With PET-OMat-S (machine-learned potential), we obtain for Mn3CoSi4 (R3) a formation enthalpy of -0.50 eV atom⁻¹. Calculations on GeSi3 (P-4m2) with DFT (LDA) yield a GH of 60.80 GPa, a Hill Young's modulus EH of 149.0 GPa, a C11 of 179.7 GPa, a C12 of 32.18 GPa and a C13 of 59.94 GPa. With DFT (r2SCAN), we obtain for BeO (P42/mnm) (+1% biaxial strain parallel to (001)) a ΔE vs. the undeformed cell of 1.840 meV per atom and an average in-plane stress (σxx + σyy)/2 (tensile > 0) of 4.199 GPa. Calculations on a sheet of CoNiBr4 with LDA+U yield an E_vac − E_VBM of 6.97 eV. Calculations on L10 AuAg (P4/mmm) with MACE-MPA-0 (machine-learned potential) yield a cell volume per atom of 18.0 Å³/atom. With DFT (LDA), we obtain for Ti7IrSi8 (Pm) an electronic density of states near the Fermi level (within about 0.4 eV) of 0.517 states/eV per atom. Calculations on CaHfS3 (P3m1) with DFT (PBE) yield a softest optical mode frequency at q = 0 (negative if unstable) of 95.94 cm⁻¹. Calculations on RuWO5 (Amm2) (+2.25% shear strain between [010] and [001]) with AM05 yield an electronic density of states near the Fermi level (within about 0.2 eV) of 0.246 states/eV per atom. With DFT (PBE), we obtain for NiMn2SnO6 (R3) (-1.5% biaxial strain parallel to (0001)) an a of 5.106 Å, a c lattice constant of 14.17 Å, a density of 5.968 g/cm^3, a mean NN distance of 1.984 Å, a shortest O nearest-neighbour distance of 1.951 Å and a d_max from O to its first coordination shell of 2.173 Å. Calculations on a sheet of Zr4S5Se3 (+1.6% biaxial strain in its plane) with RPBE yield a directionally averaged hole effective mass (harmonic mean) of 0.204 m_e. With DFT (PBE), we obtain for Ca4ZnO5 (I4/mmm) (uniaxial strain ε = +0.8% along [001]) an avg. transverse strain εT of -0.200 %. With EAM (force field), we obtain for TiWAl6 (P4/mmm) (remark: doubtful: it relaxed to a cell whose proportions differ from the given one's by over 8%) a softest optical mode frequency at q = 0 (negative if unstable) of 84.99 cm⁻¹. With DFT (PBE), we obtain for ordered Cd0.5Zn0.5Se (R-3m) a cell volume per atom of 21.5 Å³/atom. With DFT (r2SCAN), we obtain for Mg2Cd6S3Se5 (Cm) (-1% biaxial strain in the (001) plane) a me* of 0.15 m_e. Calculations on WMo2Si6 (C222) (uniaxial strain ε = -4.5% along [010]) with PET-OMAD-S (machine-learned potential) yield a ΔE vs. the undeformed cell of 33.22 meV per atom and a uniaxial stress (tension positive) of -19.32 GPa. With DFT (PBE), we obtain for W2MoN3 (Amm2) (+3% biaxial strain in the (010) plane) an a of 2.974 Å, a b of 2.819 Å, a c lattice constant of 15.39 Å, a density of 13.02 g/cm^3, a mean NN distance of 2.217 Å and a shortest N nearest-neighbour distance of 2.211 Å. Calculations on LiNiO2 (Imma) with DFT (PBE) yield a density of 4.883 g/cm^3, a mean NN distance of 1.963 Å, an a of 5.680 Å, a b of 8.245 Å and a c lattice constant of 5.672 Å. Experiment gives LiNiO2 (R-3m) a density of 4.8 g/cm³. Calculations on NiCu4Al5 (C2/m) with PET-OMat-S (machine-learned potential) (remark: without LO-TO splitting) yield a maximum zone-center phonon frequency (no LO-TO splitting) of 377 cm⁻¹. With RPBE, we obtain for TaNbN (P3m1) (uniaxial [0001] strain of +1%, laterally clamped) an electronic density of states near the Fermi level (within about 0.2 eV) of 0.389 states/eV per atom and an average electron speed at the Fermi level of 6.313 10⁵ m/s. Calculations on TaRu3 (R-3m) with DFT (PBEsol) (remark: doubtful: it includes the strain energy of another functional's geometry) yield an energy per atom referenced to the Pm-3m structure of -1.14 meV per atom. Calculations on LiBiSCl2 (Cmcm) with PBE+D3(BJ) yield a formation enthalpy of -1.23 eV atom⁻¹. Calculations on FePd3B4 (Pm) with PET-OMat-S (machine-learned potential) (remark: without LO-TO splitting) yield a maximum zone-center phonon frequency (no LO-TO splitting) of 893 cm⁻¹. With optB88-vdW, we obtain for LaPd2Ge2 (I4/mmm) (uniaxial [001] strain of -4.5%, laterally clamped) an electronic density of states near the Fermi level (within about 0.2 eV) of 0.471 states/eV per atom, a ΔE vs. the undeformed cell of 19.71 meV per atom and a uniaxial stress (tension positive) of -7.485 GPa. Calculations on In2ScAlN4 (Cm) (in the In2GaAlN4 lattice) with LAK yield a directionally averaged hole effective mass (harmonic mean) of 2.448 m_e. With DFT (LDA), we obtain for Al3AsP2 (P3m1) (remark: without LO-TO splitting) a maximum zone-center phonon frequency (no LO-TO splitting) of 442 cm⁻¹. With DFT (LDA), we obtain for ordered Cd0.5Zn0.5Te (P-4m2) a cell volume per atom of 30.6 Å³/atom. With DFT (PBE), we obtain for Ge5C3 (P-43m) a K0 of 124 GPa. Calculations on Y2SeTe2 (P-6m2) with DFT (r2SCAN) yield a cell volume per atom of 35.8 Å³/atom. With SevenNet-0 (machine-learned potential), we obtain for LaInSb (I41md) (remark: doubtful: it relaxed to a cell whose proportions differ from the given one's by over 8%) a cell volume per atom of 33.0 Å³/atom. With HSE06@PBE, we obtain for Hf2SnSiO8 (I-4m2) (uniaxial strain ε = +2.4% along [110]) a calculated Eg of 5.10 eV. Calculations on AgCrS2 (R3m) (spin-polarized, FM) with LDA+SOC yield a magnetic moment of 0.75 μB/atom. Calculations on zinc-blende GaN (F-43m) (+1% biaxial strain in the (110) plane) with DFT (PBE) yield a directionally averaged hole effective mass (harmonic mean) of 0.351 m_e. Experiment gives unstrained GaN (P63mc) a hole mass of 0.6 m_e (density-of-states).